Simulation summary

According to r2SCAN, intermetallic CuZr (No. 8) (uniaxially strained by -1.5% along [001]) has a maximum first-shell bond length around zirconium of 3.361 angstrom and a strain averaged over the two transverse directions of 0.633 %.

According to PBEsol, lead mercury telluride (Pb3HgTe4) (No. 123) (P = 2 GPa) has an atomic volume of 30.7 Å³/atom.

At the r2SCAN level, NbAgGe2 (P4/nmm) shows an atomic volume of 16.8 Å³/atom.

According to r2SCAN, Zr5S4 (I4/m) (+1.5% biaxial strain in the (001) plane, other dimensions held) has a nearest-neighbor distance averaged over all atoms of 2.656 angstrom, a minimum first-shell distance around Zr of 2.647 angstrom and a maximum first-shell bond length around zirconium of 3.049 angstrom.